Q: What does r2SCAN with HSE06 band edges give for calcium-site sodium (Na$_{\mathrm{Ca}}$) in Ca$_{3}$(PO$_{4}$)$_{2}$ (TCP) (space group R$\bar{3}$m) (direct coordinates 0 0 0.2, Wyckoff symbol 6c) (remark: further charges may be stable)?
A: The (-1/0) thermodynamic transition level above the valence band edge is 1.34 eV and the (-1/0) thermodynamic transition level below the conduction band edge is 6.15 eV.

Q: What does r2SCAN give for the B_W + W_B antisite pair in W$_{2}$B (ditungsten boride) (space group I4/mcm) (charge: 0)?
A: The formation energy of a pair of neighbouring anti-site defects is 7.58 eV.

Q: What does r2SCAN give for the (001) surface plane of Sr(SCN)$_{2}$ (strontium thiocyanate) (space group C2/c) (N termination above C)?
A: The theoretical surface gap is 4.08 eV.

Task: estimate the r2SCAN result for copper dissolved at low concentration in CoB (cobalt monoboride) (space group Pnma) (remark: it replaces Co; with a chemical potential of -0.57 eV for the replaced atom).
Answer: heat of solution with respect to the pure elemental solute 0.60 eV

Q: What does r2SCAN+rVV10 with HSE06 band edges give for a native tellurium interstitial (Te$_{\mathrm{i}}$) in Ba5 Sn1 Te6 (space group C2/m) (optimal growth conditions for forming the defect) (remark: further charges may be stable)?
A: The energy of formation for net charge +4 with the electron chemical potential at the VBM is -0.45 eV, the energy of formation for net charge +3 with the electron chemical potential at the VBM is -0.11 eV, the energy of formation for net charge +2 with the electron chemical potential at the VBM is 0.16 eV, the energy of formation for net charge +1 with the electron chemical potential at the VBM is 0.76 eV, the energy of formation for net charge 0 with the electron chemical potential at the VBM is 1.39 eV and the energy of formation for net charge -2 with the electron chemical potential at the VBM is 5.08 eV.

Task: estimate the HSE06 result for Fe on Zn's site in Ca2ZnO3 (space group Cmc21).
Answer: (+1/+2) thermodynamic transition level above the valence band edge 0.00 eV, (+1/+2) thermodynamic transition level below the conduction band edge 4.07 eV, (0/+1) thermodynamic transition level above the valence band edge 2.77 eV and (0/+1) thermodynamic transition level below the conduction band edge 1.30 eV

Task: estimate the r2SCAN result for the B1 O2 Se1 Y1(130) surface (space group Cmc2$_{1}$) (Se termination above O).
Answer: surface energy γ 0.9 J m-2

Q: What does r2SCAN give for the As2 C3 Zr5(0001) surface (space group R$\bar{3}$m) (Zr termination above C and, on the other side, As termination above Zr and C)?
A: The mean surface energy γ is 2.29 J m-2 and the mean surface stress (f$_{xx}$ + f$_{yy}$)/2 (tension positive) is 3.9 N/m.

Q: What does HSE06 give for the Pb3 Sn1 Te4(111) surface (space group P4/mmm) (PbTe termination above PbTe and PbTe, from the bulk band edges)?
A: The VBM depth below vacuum is 4.3 eV.

Task: estimate the r2SCAN result for the Ba2 La1 O6 Ru1(11$\bar{1}$) surface (space group C2/m) (O termination above 2 Ba, from the bulk band edges).
Answer: electron affinity (EA) 2.2 eV

Task: estimate the r2SCAN result for the silver–sodium complex (Ag$_{\mathrm{Cd}}$–Na$_{\mathrm{Cd}}$) in CdTe (cadmium telluride).
Answer: metastable (-1/0) thermodynamic transition level above the valence band edge 0.21 eV and metastable (-2/-1) thermodynamic transition level above the valence band edge 0.48 eV

Q: What does r2SCAN with HSE06 band edges give for barium-site potassium (K$_{\mathrm{Ba}}$) in Al4 Ba1 O7 (space group Pnma) (optimal growth conditions for forming the defect) (remark: further charges may be stable)?
A: The energy of formation for net charge 0 with the electron chemical potential at the VBM is 1.54 eV and the energy of formation for net charge -1 with the electron chemical potential at the VBM is 3.13 eV.

Q: What does r2SCAN+rVV10 give for a self-trapped hole (STH) in Al1 K3 P2 (space group P$\bar{1}$)?
A: The E$_{ST}$ is 0.18 eV.

Task: estimate the r2SCAN+rVV10 result for the (101) surface of K2NaAlP2 (space group Ibam) (ending in P over K2NaAl, from the bulk band edges).
Answer: VBM depth below vacuum 3.5 eV

Q: What does r2SCAN give for the (10-12) surface of In2BP3O12 (space group P63/m) (ending in O (out of InO) over half a plane of O, half a plane of O, half a plane of O, half a plane of O, P, P, In (out of InO) and 2 O, from the bulk band edges)?
A: The electron affinity (EA) is 4.8 eV.

Task: estimate the HSE06 result for W on Sb's site in BaSb2O6 (space group P-31m).
Answer: (0/+1) thermodynamic transition level above the valence band edge 3.47 eV and (0/+1) thermodynamic transition level below the conduction band edge 1.36 eV

Task: estimate the r2SCAN+rVV10 with HSE06 band edges result for arsenic-site oxygen (O$_{\mathrm{As}}$) in CuAu-ordered Ga$_{2}$SbAs (space group P$\bar{4}$m2) (optimal growth conditions for forming the defect) (remark: further charges may be stable).
Answer: energy of formation for net charge +1 with the electron chemical potential at the VBM 2.52 eV, energy of formation for net charge 0 with the electron chemical potential at the VBM 2.78 eV, energy of formation for net charge -1 with the electron chemical potential at the VBM 2.89 eV and energy of formation for net charge -2 with the electron chemical potential at the VBM 4.07 eV

Task: estimate the r2SCAN+rVV10 with HSE06 band edges result for neodymium-site magnesium (Mg$_{\mathrm{Nd}}$) in Na3 Nd1 Sc2 Te6 (space group C2/m) (optimal growth conditions for forming the defect).
Answer: midgap formation energy -0.16 eV

Task: estimate the r2SCAN+rVV10 with HSE06 band edges result for a zinc-on-tellurium antisite defect (Zn$_{\mathrm{Te}}$) in Be1 Te4 Zn3 (space group P$\bar{4}$3m).
Answer: (+1/+2) thermodynamic transition level above the valence band edge 0.58 eV, (+1/+2) thermodynamic transition level below the conduction band edge 2.20 eV, (0/+1) thermodynamic transition level above the valence band edge 0.77 eV, (0/+1) thermodynamic transition level below the conduction band edge 2.00 eV, (-1/0) thermodynamic transition level above the valence band edge 1.35 eV and (-1/0) thermodynamic transition level below the conduction band edge 1.43 eV

Task: estimate the r2SCAN+rVV10 result for C8H4O4Zn (space group P21/c).
Answer: E$_{exfol}$ 13.6 meV/Å^2, E$_{exf}$ per atom 14 meV/atom, single-layer ionisation potential 6.11 eV and electron affinity of the monolayer 2.19 eV

Q: What does r2SCAN give for a neutral tantalum vacancy defect (Vac$_{\mathrm{Ta}}$) in D022 tantalum trialuminide (Ta-rich regime)?
A: The defect formation energy is 2.1 eV.

Task: estimate the r2SCAN result for the Sc1 Sn2(101) surface (space group I4$_{1}$/amd) (Sc termination above Sn, Sn, Sc and Sn).
Answer: work function 3.8 eV

Q: What does r2SCAN give for the (110) surface of YAgSe2 (space group P-421m) (ending in half a plane of Ag over Se, from the bulk band edges)?
A: The VBM depth below vacuum is 5.6 eV.

Task: estimate the r2SCAN+U result for the Ba1 Mn1 O4 Rb1(101) surface (space group Pnma) (2 O termination above Rb).
Answer: filled surface-state level above E$_{v}$ 0.60 eV, unoccupied surface-state position below the conduction band edge 0.29 eV and directionally averaged tensile surface stress 0.4 N/m

Task: estimate the r2SCAN+rVV10 result for the random-alloy phase of Cd$_{0.875}$Ti$_{0.125}$S (space group P6$_{3}$mc).
Answer: mean magnitude of m$_{s}$(Ti) inside atomic spheres 1.37 Bohr magnetons

Task: estimate the HSE06 on a learned potential's paths result for silver vacancy migration in Ag2 Ge1 S3 (space group Cmc2$_{1}$) (ion charge: 1, path: the easiest).
Answer: E$_{mig}$ 0.31 eV

Q: What does r2SCAN with HSE06 band edges give for oxygen-site nitrogen (N$_{\mathrm{O}}$) in cotunnite hafnia (space group Pnma) (direct coordinates 0.48 0.25 0.84, Wyckoff symbol 4c) (remark: further charges may be stable)?
A: The N$_{unpaired}$ (q = +3) is 0.00, the N$_{unpaired}$ (q = +2) is 1, the N$_{unpaired}$ (q = +1) is 0.00, the N$_{unpaired}$ (q = 0) is 1 and the N$_{unpaired}$ (q = -1) is 0.00.

Q: What does r2SCAN with HSE06 band edges give for oxygen-site nitrogen (N$_{\mathrm{O}}$) in walstromite (BaCa$_{2}$Si$_{3}$O$_{9}$) (2i site at (0.14, 0.86, 0.35))?
A: The emission bandwidth at room temperature for electron capture by a center of charge 0 is 0.82 eV.

Q: What does r2SCAN with HSE06 band edges give for a nitrogen vacancy defect (Vac$_{\mathrm{N}}$) in orthorhombic beryllium silicon nitride (at (0.08, 0.62, 0.37), Wyckoff 4a)?
A: The emission linewidth at room temperature for hole capture by the 0 charge state is 0.70 eV.

Q: What does HSE06 give for zirconium-site niobium (Nb$_{\mathrm{Zr}}$) in 1T-zirconium(IV) sulfide?
A: The (0/+1) thermodynamic transition level above the valence band edge is 0.91 eV, the (0/+1) thermodynamic transition level below the conduction band edge is 0.76 eV, the (-1/0) thermodynamic transition level above the valence band edge is 1.48 eV and the (-1/0) thermodynamic transition level below the conduction band edge is 0.19 eV.

Task: estimate the r2SCAN+rVV10 with HSE06 band edges result for a sulfur-on-selenium antisite defect (S$_{\mathrm{Se}}$) in Bi2 S1 Se2 (space group Pnma) (direct coordinates 0.22 0.25 0.3, Wyckoff symbol 4c) (remark: further charges may be stable).
Answer: (0/+2) thermodynamic transition level above the valence band edge 0.24 eV and (0/+2) thermodynamic transition level below the conduction band edge 1.29 eV

Q: What does PBE0 give for the silicon–tantalum complex (Si$_{\mathrm{Hf}}$–Ta$_{\mathrm{Hf}}$) in HfZrO$_{4}$ (HZO) (space group Pc) (ordered mixed crystal)?
A: The (+1/+2) thermodynamic transition level above the valence band edge is 1.16 eV and the (-1/+1) thermodynamic transition level above the valence band edge is 5.19 eV.